{"compound": "tetragonal CoCrTa2", "space_group": "P4/mmm", "method": "HSE06 hybrid DFT", "bulk modulus B0 [GPa]": 240}